Calculated properties

* elementary step Al(CH3)3* → Al(CH3)2* + CH3* over the Al termination of Al3Ta(110) in the presence of preadsorbed tantalum (17.9 atoms/nm²), 1.4 nm² cell: harmonic transition-state theory on r2SCAN+rVV10//rev-vdW-DF2 (remark: the same calculation in rev-vdW-DF2 missed its lab check on clean surfaces' barriers; an adsorbed state may be short-lived; it may split as it lands; no saddle, as the path falls straight to the products) log10(kf/s⁻¹) at 200 °C 10.6, log10(kf/s⁻¹) at 300 °C 11.0, log10(kf/s⁻¹) at 400 °C 11.3
* reaction Al(C2H5)2* + CuI* → Al(C2H5)2I* + Cu* on Al/Cu-terminated θ-CuAl2(101): harmonic transition-state theory on r2SCAN+rVV10//rev-vdW-DF2 (remark: the same calculation in rev-vdW-DF2 missed its lab check on barriers) log10 of the forward reaction rate per site in s⁻¹ at unit coverages and 200 °C 10.6, log10 of the forward reaction rate per site in s⁻¹ at unit coverages and 300 °C 10.7, log10 of the forward reaction rate per site in s⁻¹ at unit coverages and 400 °C 10.9
* RhCl(CO)* → Rh(CO)* + Cl* on Rh(100): harmonic transition-state theory on rev-vdW-DF2 (remark: this method missed its lab check on barriers) log10(kf/s⁻¹) at 200 °C 10.4, log10(kf/s⁻¹) at 300 °C 10.7, log10(kf/s⁻¹) at 400 °C 10.9, log10 of the backward rate constant in site⁻¹ s⁻¹ at 300 °C and unit coverages 10.8
* the reaction NH3* + O* → NH2* + OH* on Ir(111) precovered with 6.8 CN per nm², 1.03 nm² cell: harmonic transition-state theory on optB88-vdW//rev-vdW-DF2 (remark: the same calculation in rev-vdW-DF2 missed its lab check on clean surfaces' barriers; the layer rearranges into a higher form than its reference, and a lower one may exist; the search may have missed a lower arrangement of the layer) log10 of the forward reaction rate per site in s⁻¹ at unit coverages and 200 °C -1.6, log10 of the forward reaction rate per site in s⁻¹ at unit coverages and 300 °C 1.1, log10 of the forward reaction rate per site in s⁻¹ at unit coverages and 400 °C 3.0, log10 of the backward rate constant in site⁻¹ s⁻¹ at 300 °C and unit coverages 9.5
* reaction Ru(chd)(CO)3* → Ru(chd)(CO)2* + CO* on Al-terminated RuAl(100) precovered with 1.2 chd per nm², 1.61 nm² cell, chd: 1,3-cyclohexadiene: harmonic transition-state theory on RPBE//rev-vdW-DF2 (remark: the saddle has no imaginary mode on a rigid slab; DFT didn't follow the whole path; may be too fast, as any rise to the separated fragments isn't counted; the reactant is unbound in this method, so this means little) log10(kf/s⁻¹) at 200 °C -0.5, log10(kf/s⁻¹) at 300 °C 1.7, log10(kf/s⁻¹) at 400 °C 3.3
* reaction Ru(Cp)* → Ru* + (Cp)* on Ru(10-15): harmonic transition-state theory on rev-vdW-DF2 (remark: this method missed its lab check on barriers; an adsorbate's ring lies on the surface, and has nearly left its metal) log10(kf/s⁻¹) at 200 °C 2.7, log10(kf/s⁻¹) at 300 °C 4.6, log10(kf/s⁻¹) at 400 °C 5.9
* reaction Mo(PhEt)2* → Mo(cyclo[C(CHCH3)CHCHCHCHCH])(PhEt)* + H* on Mo(321) precovered with 7.8 H per nm², 1.67 nm² cell, PhEt: ethylbenzene: harmonic transition-state theory on optB88-vdW//rev-vdW-DF2 (remark: the same calculation in rev-vdW-DF2 missed its lab check on clean surfaces' barriers; an adsorbate's ring lies on the surface, and has nearly left its metal; may be too fast, as any rise to the separated fragments isn't counted) log10(kf/s⁻¹) at 200 °C 6.9, log10(kf/s⁻¹) at 300 °C 7.9, log10(kf/s⁻¹) at 400 °C 8.6
* the reaction H2* + Cl* → HCl* + H* on Ni/Si-terminated NiSi(111) precovered with 6.9 Cl per nm², 1.16 nm² cell: harmonic transition-state theory on rev-vdW-DF2 (remark: this method missed its lab check on clean surfaces' barriers; the layer rearranges into a higher form than its reference, and a lower one may exist) log10 of the forward reaction rate per site in s⁻¹ at unit coverages and 200 °C 0.4, log10 of the forward reaction rate per site in s⁻¹ at unit coverages and 300 °C 2.0, log10 of the forward reaction rate per site in s⁻¹ at unit coverages and 400 °C 3.1, log10 of the backward rate constant in site⁻¹ s⁻¹ at 300 °C and unit coverages 8.6
* Si2Cl6(ads) → SiCl2SiCl3(ads) + Cl(ads) on Si-terminated NbSi2(10-12), CH3O-precovered at 3.9 nm⁻², 1.53 nm² cell: harmonic transition-state theory on optB88-vdW//rev-vdW-DF2 (remark: the same calculation in rev-vdW-DF2 missed its lab check on clean surfaces' barriers; the surface itself rearranges; the layer rearranges into a higher form than its reference, and a lower one may exist; an adsorbed state may be short-lived; may be too fast, as any rise to the separated fragments isn't counted) log10(kf/s⁻¹) at 200 °C 5.9, log10(kf/s⁻¹) at 300 °C 7.1, log10(kf/s⁻¹) at 400 °C 7.9
* dissociation of adsorbed Al(CH2CHCH2)Cl into Al(CH2CHCH2)* and Cl* on Al-terminated Ni2Al3(10-11): harmonic transition-state theory on optB88-vdW//rev-vdW-DF2 (remark: the same calculation in rev-vdW-DF2 missed its lab check on barriers) log10(kf/s⁻¹) at 200 °C 10.2, log10(kf/s⁻¹) at 300 °C 10.7, log10(kf/s⁻¹) at 400 °C 10.9, log10 of the backward rate constant in site⁻¹ s⁻¹ at 300 °C and unit coverages 10.2
* AlCl3* → AlCl2* + Cl* on Al/Ni-terminated NiAl(110) with 1.2 iPr-dad per nm², 1.64 nm² cell, iPr-dad: 1,4-diisopropyl-1,4-diazabutadiene: harmonic transition-state theory on r2SCAN+rVV10//rev-vdW-DF2 (remark: the same calculation in rev-vdW-DF2 missed its lab check on clean surfaces' barriers; may be too fast, as any rise to the separated fragments isn't counted) log10(kf/s⁻¹) at 200 °C 9.2, log10(kf/s⁻¹) at 300 °C 9.9, log10(kf/s⁻¹) at 400 °C 10.4, log10 of the probability of reaction per impinging gas molecule at 300 °C, provided the layer does not block it 0.0
* SiH3N(CH3)2* → SiH2N(CH3)2* + H* on the Si-terminated tetragonal MoSi2(112) surface with 2.4 (CH3)3CN/nm² preadsorbed, 1.65 nm² cell: harmonic transition-state theory on r2SCAN+rVV10//rev-vdW-DF2 (remark: the same calculation in rev-vdW-DF2 missed its lab check on clean surfaces' barriers; may be too fast, as any rise to the separated fragments isn't counted) log10(kf/s⁻¹) at 200 °C -2.0, log10(kf/s⁻¹) at 300 °C 0.2, log10(kf/s⁻¹) at 400 °C 1.8, log10 of the probability of reaction per impinging gas molecule at 300 °C, provided the layer does not block it -12.8
* reaction HI* → H* + I* on Si-terminated PtSi(011) (axes b < a < c) precovered with 6.3 I per nm², 1.58 nm² cell: harmonic transition-state theory on optB88-vdW//rev-vdW-DF2 (remark: the same calculation in rev-vdW-DF2 missed its lab check on clean surfaces' barriers; the surface itself rearranges) log10(kf/s⁻¹) at 200 °C 2.1, log10(kf/s⁻¹) at 300 °C 3.7, log10(kf/s⁻¹) at 400 °C 4.9, log10 of the backward rate constant in site⁻¹ s⁻¹ at 300 °C and unit coverages 6.0, log10 of the probability of reaction per impinging gas molecule at 300 °C, provided the layer does not block it -8.4
* CHNH2(ads) → CHNH(ads) + H(ads) on Al/Cu-terminated η2-CuAl(001) in the b < c < a axis setting: harmonic transition-state theory on RPBE//rev-vdW-DF2 log10(kf/s⁻¹) at 200 °C 4.5, log10(kf/s⁻¹) at 300 °C 6.0, log10(kf/s⁻¹) at 400 °C 7.1, log10 of the backward rate constant in site⁻¹ s⁻¹ at 300 °C and unit coverages 2.3
* formation of Ni(CH2CHCH2)* and CH2CHCH2* from Ni(CH2CHCH2)2* on the Si-terminated (111) face of NiSi2 precoated with silicon at 15.6 at./nm², 1.15 nm² cell: harmonic transition-state theory on RPBE//rev-vdW-DF2 (remark: may be too fast, as any rise to the separated fragments isn't counted) log10(kf/s⁻¹) at 200 °C 12.5, log10(kf/s⁻¹) at 300 °C 12.6, log10(kf/s⁻¹) at 400 °C 12.7, log10 of the probability of reaction per surface impingement from the gas at 300 °C -1.4
* Pt(CH3)2(CO)2* + O* → Pt(CH2)(CH3)(CO)2* + OH* step on the (111) surface of Pt: harmonic transition-state theory on r2SCAN+rVV10//rev-vdW-DF2 (remark: the same calculation in rev-vdW-DF2 missed its lab check on barriers) log10 of the forward reaction rate per site in s⁻¹ at unit coverages and 200 °C -1.4, log10 of the forward reaction rate per site in s⁻¹ at unit coverages and 300 °C 1.1, log10 of the forward reaction rate per site in s⁻¹ at unit coverages and 400 °C 2.8
* the reaction TiI4* + H* → TiI3* + HI* on Al-terminated γ-TiAl(110) precovered with 8.8 H per nm², 1.37 nm² cell: harmonic transition-state theory on optB88-vdW//rev-vdW-DF2 (remark: the same calculation in rev-vdW-DF2 missed its lab check on clean surfaces' barriers; the barrier may be too high, as the path starts above the reactants' lowest state; the layer rearranges into a higher form than its reference, and a lower one may exist; the path's real top is probably higher; only an estimate, as no saddle converged; may be too fast, as any rise to the separated fragments isn't counted) log10 of the forward reaction rate per site in s⁻¹ at unit coverages and 200 °C -13.1, log10 of the forward reaction rate per site in s⁻¹ at unit coverages and 300 °C -8.4, log10 of the forward reaction rate per site in s⁻¹ at unit coverages and 400 °C -5.1
* the reaction Hf(NH3)I3* → Hf(NH3)I2* + I* on Hf/N-terminated HfN(100): harmonic transition-state theory on rev-vdW-DF2 (remark: this method missed its lab check on barriers) log10(kf/s⁻¹) at 200 °C 10.2, log10(kf/s⁻¹) at 300 °C 10.6, log10(kf/s⁻¹) at 400 °C 10.9, log10 of the backward rate constant in site⁻¹ s⁻¹ at 300 °C and unit coverages 11.1
* elementary step Si3H8* → SiH3SiHSiH3* + H* on the Si termination of Mo3Si(110) at 8.9 nm⁻² Cl precoverage, 1.35 nm² cell: harmonic transition-state theory on r2SCAN+rVV10//rev-vdW-DF2 (remark: the same calculation in rev-vdW-DF2 missed its lab check on clean surfaces' barriers; the saddle has no imaginary mode on a rigid slab; the layer rearranges into a higher form than its reference, and a lower one may exist; the barrier may be too low, as DFT didn't follow the whole path; the saddle is mainly another motion than the bond's breaking) log10(kf/s⁻¹) at 200 °C -15.5, log10(kf/s⁻¹) at 300 °C -11.1, log10(kf/s⁻¹) at 400 °C -8.1, log10 of the probability of reaction per impinging gas molecule at 300 °C, provided the layer does not block it -23.9
* reaction CoCl2* + H* → CoCl* + HCl* on Al/Co-terminated CoAl(110) precovered with 6.6 H per nm², 0.91 nm² cell: harmonic transition-state theory on rev-vdW-DF2 (remark: this method missed its lab check on clean surfaces' barriers; only an estimate, as no saddle converged) log10 of the forward reaction rate per site in s⁻¹ at unit coverages and 200 °C -0.6, log10 of the forward reaction rate per site in s⁻¹ at unit coverages and 300 °C 1.9, log10 of the forward reaction rate per site in s⁻¹ at unit coverages and 400 °C 3.7, log10 of the backward rate constant in site⁻¹ s⁻¹ at 300 °C and unit coverages 10.7
* the reaction Si2Cl6* → SiCl2SiCl3* + Cl* on Ni-terminated δ-Ni2Si(100) (axes b < a < c) precovered with 22.9 Ni per nm², 1.05 nm² cell: harmonic transition-state theory on optB88-vdW//rev-vdW-DF2 (remark: the same calculation in rev-vdW-DF2 missed its lab check on clean surfaces' barriers; the saddle is mainly another motion than the bond's breaking; may be too fast, as any rise to the separated fragments isn't counted) log10(kf/s⁻¹) at 200 °C 11.7, log10(kf/s⁻¹) at 300 °C 11.8, log10(kf/s⁻¹) at 400 °C 11.9, log10 of the probability of reaction per surface impingement from the gas at 300 °C 0.0
* the reaction Si3H8* → SiH3SiH2SiH2* + H* on Ru/Si-terminated CsCl-type RuSi(110) precovered with 6.2 CO per nm², 0.97 nm² cell: harmonic transition-state theory on rev-vdW-DF2 (remark: this method missed its lab check on clean surfaces' barriers; it may split as it lands) log10(kf/s⁻¹) at 200 °C 6.6, log10(kf/s⁻¹) at 300 °C 7.7, log10(kf/s⁻¹) at 400 °C 8.5
* the reaction Sc(Me-amd)3* + H* → Sc(Me-amd)2* + HMe-amd* on Sc/Si-terminated ScSi(010) (axes c < a < b), HMe-amd: N,N'-dimethylacetamidine, Me-amd: N,N'-dimethylacetamidinate: harmonic transition-state theory on r2SCAN+rVV10//rev-vdW-DF2 (remark: the same calculation in rev-vdW-DF2 missed its lab check on barriers; the saddle is only one stage's, and another may be higher; DFT didn't follow the whole path) log10 of the forward reaction rate per site in s⁻¹ at unit coverages and 200 °C -4.4, log10 of the forward reaction rate per site in s⁻¹ at unit coverages and 300 °C -1.4, log10 of the forward reaction rate per site in s⁻¹ at unit coverages and 400 °C 0.8, log10 of the backward rate constant in site⁻¹ s⁻¹ at 300 °C and unit coverages 4.9
* Co(CH2CHCH2)(CO)3* → Co(CH2CHCH2)(CO)2* + CO* over CoSi(100) terminated by Co and Si, CH2CHCH2 precoverage 2.6 nm⁻², 1.56 nm² cell: harmonic transition-state theory on optB88-vdW//rev-vdW-DF2 (remark: the same calculation in rev-vdW-DF2 missed its lab check on clean surfaces' barriers; the barrier may be too high, as the path starts above the reactants' lowest state; may be too fast, as any rise to the separated fragments isn't counted) log10(kf/s⁻¹) at 200 °C 4.6, log10(kf/s⁻¹) at 300 °C 6.2, log10(kf/s⁻¹) at 400 °C 7.3